First-principles data

formula  symmetry  system  theory  remark  energy of formation [eV]
NaP₂S₆Y  P1̄, No. 2  neutral vacant sulfur site (site 1 of 6), 40-atom host supercell, chemical potentials taken from the elemental phases  MACE-MPA-0 (machine-learned potential)  -  1.28
Pb$_2$Sn$_4$Se$_5$Te  #156  neutral point defect Pb$_{\mathrm{Se}}$ (site 2 of 5), 36-atom supercell, referenced to the pure elements  AM05  doubtful: it includes the strain energy of another functional's geometry  2.31
ScRh$_6$As$_4$  #187  neutral point defect v$_{\mathrm{Rh}}$ (4-fold site), 33-atom supercell, referenced to the pure elements  TPSS  doubtful: it includes the strain energy of another functional's geometry  0.77
Ti$_8$N$_3$O  #12  neutral point defect N$_{\mathrm{i}}$, 36-atom supercell, referenced to the pure elements  DFT (r2SCAN)  -  -3.53
PdAgTl$_2$Cl$_6$  #225  neutral point defect v$_{\mathrm{Ag}}$, 40-atom supercell, referenced to the pure elements  PET-OMat-S (machine-learned potential)  -  0.23
Ti4WAl2C3  R3m  neutral Al-on-W antisite, 40-atom cell, from the pure elements  DFT-PBEsol  -  1.22
Ba$_2$Pt$_3$AuGa$_4$  #115  neutral point defect v$_{\mathrm{Pt}}$ (4-fold site), 30-atom supercell, referenced to the pure elements  r2SCAN+SOC  doubtful: it includes the strain energy of another functional's geometry  1.20
Sc$_3$In$_3$Al$_2$N$_8$  #156  neutral point defect v$_{\mathrm{Sc}}$, 32-atom supercell, referenced to the pure elements  DFT (r2SCAN)  -  9.62
NbMo2RuN4  P3m1  neutral Nb vacancy, 32-atom cell, from the pure elements  DFT (r2SCAN)  -  2.67
YZr$_5$Zn$_6$  #71  neutral point defect Zn$_{\mathrm{Zr}}$ (site 2 of 3), 24-atom supercell, referenced to the pure elements  SevenNet-0 (machine-learned potential)  -  0.44
BaIrNiAs$_2$  #119  neutral point defect v$_{\mathrm{Ni}}$, 25-atom supercell, referenced to the pure elements  DFT (r2SCAN)  -  0.48
Ca$_5$Si$_2$Bi  #69  neutral point defect v$_{\mathrm{Ca}}$ (9-fold site), 32-atom supercell, referenced to the pure elements  DFT (LDA)  doubtful: it includes the strain energy of another functional's geometry  1.98